Simulation summary

Compound	Symmetry	Case	Method	Remark	Frequency below which phonons carry 50% of the heat [THz]	Phonon mean free path Λ corresponding to a normalized cumulative thermal conductivity of 50% [nm]
4H-silicon carbide	P6$_{3}$mc	F$_{\mathrm{C}}$ center, 4H polytype, hexagonal (h) C site, charge -1, F relaxed off the site, no free-carrier scattering, 1e20 defects/cm³, 300 K, relaxation-time approximation	r2SCAN + T-matrix and Boltzmann transport	this method missed its lab check on dopants that give free carriers; the defect's scattering is probably a little low	2.4	2800